Computed values

At the r2SCAN+rVV10 level, a free-standing (100) film of 6 cation layers cut from monoclinic (P21/c) HfO2 (with 1 × (O replaced by NH) on each face per 27 Å² cell) (remark: not checked against measurements) shows a change from the bulk in the spacing between cation layers 1 and 2 (counted from the surface, mean of both faces) of -5.4 %, a change from the bulk in the spacing between cation layers 2 and 3 (counted from the surface, mean of both faces) of -0.4 % and a change from the bulk in the spacing between cation layers 3 and 4 (counted from the surface, mean of both faces) of -0.2 %.